Calculations on Al_{Si}-Al_{Si} in zircon (ZrSiO4) (charge -1, spin 1/2, about Cs symmetry, nucleus: O with 1 Al at 1.73 Å and 2 Zr at 2.05 to 2.20 Å, 2.78 Å from the atom with the most spin, mean of 2 alike) with PBEsol on HSE06 geometries (remark: this charge is never the stable one) yield an isotropic ¹⁷O hyperfine coupling a of -3.47 MHz, an axial ¹⁷O hyperfine coupling b (A∥ = a + 2b) of -10.8 MHz and a net spin on the atom (in its Voronoi cell) of 0.070 electrons.

Calculations on vacancy-mediated migration of iridium in TiSi2 in Fddd, no. 70 (on Ti's site, paired with a vacancy of Ti, axes a < b < c, rich limits set by the pure elements or spontaneous vacancies, ignoring other compounds) with RPBE on r2SCAN geometries (remark: the same calculation in r2SCAN missed its lab check; an upper bound; diffusion in real samples may be far faster) yield an activation energy of diffusion with equilibrium vacancies (Ti-rich) of 7.18 eV and an activation energy of diffusion with equilibrium vacancies (Si-rich) of 5.64 eV.

Calculations on monoclinic (P21/c) Hf0.5Zr0.5O2 with Y on 3.12% of the cation sites and P on 3.12% of the cation sites (stress-free, one quasi-random Hf15Zr15YPO64 cell) with LDA (remark: not checked against measurements) yield a calculated band gap (counting any defect levels) of 3.7 eV.

With r2SCAN+rVV10, we obtain for MoCl5 on θ-TaN(0001) capped by one full layer of NH standing in for the next N layer (coverage 1.12 per nm², intact) (remark: the program warned about an electronic state; an idealized termination) a deformation energy of the surface of 0.10 eV, a deformation energy of the adsorbate of 0.30 eV, an interaction energy of the deformed adsorbate and surface of -2.48 eV, a nonlocal dispersion term of the adsorption energy of -0.52 eV, a zero-point energy change on adsorption of 0.00 eV and a highest harmonic wavenumber of the adsorbate of 444 cm-1.

With rev-vdW-DF2, we obtain for CH2CHCH2-precovered Mo(321) (2.7 CH2CHCH2 per nm²) with adsorbed H2O (1.11 nm² cell) (remark: the layer rearranges into a higher form than its reference, and a lower one may exist) a net Bader charge on the adsorbate of -0.09 e, a work function change on adsorption of 0.01 eV and a highest harmonic wavenumber of the adsorbate of 3516 cm-1.

With r2SCAN with semicore states, we obtain for an O atom (bonded to 2 In, 1 Ga and 1 Zn at 1.88 to 2.62 Å) in amorphous In-Ga-Zn oxide (In:Ga:Zn = 3:2:1) (defect-free, quenched sample 4) (remark: such values missed their lab check; a learned potential made the glass) a quadrupole coupling C_Q of ¹⁷O of 3.20 MHz.

With GGA-PBEsol, we obtain for the band of the bend of OH bonded to Si (mixed with the Si-O stretch of OH bonded to Si; motion of the slab's own bonds; the higher in wavenumber of 2 such; one mode per cell) at the reacting site before the step O-HfCl3* + glycol → O-HfCl2(OCH2CH2OH)* + HCl (earlier: HfCl4 binds at O-H and loses Cl as HCl) on (101) surface of α-cristobalite SiO2 with 4.9 Q³ silanols/nm² (1.6 nm² cell) (remark: not checked against measurements) an infrared intensity (per cell, field normal to the surface) of 2.0 km/mol.

Calculations on the aqueous conversion of [Sn(C3H2O4)2(H2O)2] (octahedral, singlet, ligand bound by 4 carboxyl O) to [Sn(C3H2O4)(C3H3O4)(OH)(H2O)2] (octahedral, singlet, ligand bound by 3 carboxyl O, protonated at carboxyl O) (balanced by liquid water; ligand, in any protonation state: malonate) with PBE0-D3(BJ)/SMD//B3LYP-D4 with no outer waters (remark: not checked against measurements) yield a standard Gibbs energy change at 25 °C of 12.6 kJ/mol.

Calculations on the first transition state in the aqueous cleavage of the Si-O bond of Si(OH)F2-OSi(OH)3 (a cluster model of SiO2) by HF with HCl (3 further explicit waters, etchant at 1 mol/L, its parts already together, associative path; at this point: Si-F forms) with ωB97M-V/SMD//B3LYP-D4 yield a Si-O Wiberg bond order (bond to the leaving group) of 0.72, an intrinsic atomic orbital charge on the central Si of 2.05 e, an intrinsic atomic orbital charge on the leaving O of -1.02 e and a Si-F Wiberg bond order (forming bond) of 0.19.

With r²SCAN, we obtain for an In atom (bonded to 6 O; 3.90 Å from the defect) at interstitial H (charge +1; as a hydroxyl; nearest metals In at 2.7 Å, Zn at 2.9 Å, In at 3.0 Å, Zn at 3.0 Å and In at 3.0 Å) in amorphous In-Ga-Zn-O (In:Ga:Zn = 2:2:1) (remark: not checked against measurements; a learned potential made the glass; includes a lasting rearrangement of the glass; without the cell's charged background, about 0.2 eV higher per unit of positive charge; with the core hole its sign may differ) an initial-state In 1s binding-energy shift (relative to its element's mean in the defect-free film) of -0.32 eV and an initial-state In 1s binding-energy shift (relative to the same atom without the defect) of 0.06 eV.

With r²SCAN, we obtain for B_{Si}-B_{Si} in 4H-SiC (4H polytype, charge 0, C1 symmetry, local vibrational mode: the 3rd highest of 4, mostly of atoms other than the defect's B and B, in a phonon gap) (remark: its lab check passed, but had no case like this) a harmonic wavenumber of 701 cm-1 and a harmonic wavenumber (¹⁰B in place of ¹¹B at both of the defect's B) of 702 cm-1.

With r2SCAN ΔSCF on HSE06 geometries, we obtain for an O atom (bonded to 2 Si at 1.60 to 1.64 Å with an angle of 123°; 3.5 Å from the defect's centre; 5.9 Å into the amorphous SiO2 from the other interface) at an O vacancy (charge 0; 5.7 Å into the amorphous SiO2 from the interface) in a stack of amorphous SiO2 on amorphous InGaZnO4 (model 2) (remark: atoms' shifts narrowly missed their lab check; one small model of the interface) a core-level O 1s binding-energy shift (relative to the same atom without the defect) of -0.05 eV.

With LAK on r2SCAN geometries, we obtain for an O atom (bonded to 1 In and 2 Ga at 1.89 to 2.17 Å) in amorphous In-Ga oxide (In:Ga = 1:1) (defect-free, quenched sample 6) (remark: such values missed their lab check; a learned potential made the glass) a quadrupole coupling C_Q of ¹⁷O of 3.88 MHz.

With r2SCAN with a full core hole, we obtain for an O atom (neighbours Zn at 2.05 Å (which has 4 O), Zn at 2.08 Å (4 O), In at 2.10 Å (5 O), In at 2.16 Å (4 O); 2.46 Å from the defect) at an O vacancy (charge +2; the missing O was bonded to 3 In and 1 Zn; nearest metals In at 2.5 Å, In at 2.6 Å, Zn at 2.7 Å, In at 2.9 Å and In at 3.4 Å) in amorphous In-Ga-Zn oxide (In:Ga:Zn = 3:1:1) (1 eV broadening, energy scale calibrated to ZnO's measured peak) (remark: such values missed their lab check; a learned potential made the glass) an onset of the O K-edge absorption (where the cross-section reaches 0.25 Mb) of 531.74 eV, a centroid of the O K-edge absorption (over 528 to 548 eV) of 538.52 eV, a peak energy of the O K-edge absorption (1st of 3 peaks) of 533.8 eV, a peak energy of the O K-edge absorption (2nd of 3 peaks) of 538.3 eV and a peak energy of the O K-edge absorption (3rd of 3 peaks) of 545.9 eV.

With HISS, we obtain for oxygen interstitial close to the amorphous HfO2/amorphous InGaZnO4 interface (1.1 Å into the amorphous HfO2 from interface 2, bonded to 1 Hf + 1 O + 1 Zn at charge +2, bonded to 3 Hf at charge -2) (remark: one site in one model; its depth differs with its charge; the same calculation in HSE06 missed its lab check) an effective correlation energy U (charge +1) of -0.68 eV and an effective correlation energy U (charge 0) of 2.15 eV.

With r2SCAN on HSE06 geometries, we obtain for Zn_{Si}-Bi_{Si} in Si (charge 0, spin 1/2, about Cs symmetry, nucleus: Si with 4 Si at 2.35 to 2.36 Å, 6.05 Å from the atom with the most spin, mean of 2 alike) (remark: probably depends on the cell's size; the isotropic part lacks core polarization) an isotropic ²⁹Si hyperfine coupling a of -8.40 MHz and an axial ²⁹Si hyperfine coupling b (A∥ = a + 2b) of -3.67 MHz.

Calculations on SiBr2CH3 on the Sc/Si-terminated ScSi(010) surface (c < a < b setting) with RPBE//rev-vdW-DF2 (remark: the same calculation in rev-vdW-DF2 missed its lab check; some starts fell apart, so it may be short-lived) yield a formation energy (against CH4(g), SiH4(g), HBr(g) and H2(g)) of -2.06 eV.

Calculations on antipolar orthorhombic (Pbca) ZrO2 with Sr on 6.25% of the cation sites and Ta on 12.5% of the cation sites (stress-free, one quasi-random Zr26Ta4Sr2O64 cell) with r2SCAN+rVV10 (remark: not checked against measurements) yield an energy relative to the polar Pca21 phase of -11.3 meV per formula unit.

With rev-vdW-DF2, we obtain for the band of the symmetric C-H stretch of CH3 bonded to Zn (one mode per cell) at the reacting site after the step Zn(CH3)2(g) + H* → ZnCH3* + CH4(g) (at a surface P atom; with one H on each dimer) on In0.5Ga0.5P(001)-(2×2):H (1.3 nm² cell) (remark: not checked against measurements; the product may have lower forms) an infrared intensity (per cell, field normal to the surface) of 8.2 km/mol.

With r²SCAN, we obtain for an O atom (bonded to 1 In and 2 Ga; to 2 In and 2 Ga without the defect; 2.82 Å from the defect) at an O vacancy holding two H (charge +2; as one H on metal and a hydroxyl; the missing O was bonded to 1 In and 2 Ga; nearest metals Ga at 1.8 Å, In at 2.2 Å, Ga at 2.5 Å, Ga at 3.4 Å and Ga at 3.8 Å) in amorphous In-Ga-Zn oxide (In:Ga:Zn = 2:3:1) (remark: such values missed their lab check; a learned potential made the glass; the sign means little, as η is near 1) a quadrupole coupling C_Q of ¹⁷O of 5.23 MHz and a field-gradient asymmetry η of 0.94.

Calculations on layered hexagonal (held flat) AlN with Mg on 8.33% of the cation sites and Zr on 8.33% of the cation sites (clamped to the wurtzite phase's (0001) plane at 0% biaxial strain, one quasi-random Al40Mg4Zr4N48 cell) with HSE06 on r2SCAN+rVV10 geometries (remark: this method missed its lab check) yield a calculated band gap (counting any defect levels) of 2.7 eV.

Calculations on the etch step *Al + *NH + HF(g) + NH3(g) → *Al-F + *NH-H + NH3(g) (HF splitting its H-F bond over Al and NH, with NH3 as the proton's relay) on F/H-terminated AlN(10-10) (one F per surface Al, one H per surface N) (0.93 nm² cell) with HSE06-D3(BJ)//r2SCAN+rVV10 (remark: the product has a lower form) yield a calculated gap of the thin slab with its surface states (after the step, with any gaseous product gone) of 6.04 eV, a highest occupied level of the slab (after the step, with any gaseous product gone, relative to vacuum) of -9.42 eV and a lowest unoccupied level of the slab (after the step, with any gaseous product gone, relative to vacuum) of -3.38 eV.

Calculations on near-interface Ga_As in the pseudomorphic In0.5Ga0.5As/InP(001) heterostructure (9.6 Å into the In0.5Ga0.5As from interface 2, at a site bonded to 2 Ga + 2 In) with HSE (remark: one site in one model) yield a net spin moment (charge state -1) of 1 μB, a length of the Ga atom's shortest bond, to Ga (charge state -1) of 2.415 Å, an intrinsic atomic orbital (IAO) charge of the Ga atom (charge state -1) of -0.33 e and a largest Hirshfeld spin of one atom, on Ga (charge state -1) of 0.23 μB.

With GGA-PBEsol, we obtain for Co grain-boundary diffusion in the (10-13)[1-210] symmetric tilt GB of HCP Ru (remark: the same calculation in r2SCAN missed its lab check) a segregation energy from its most stable site in bulk Ru (negative if bound) of -0.27 eV.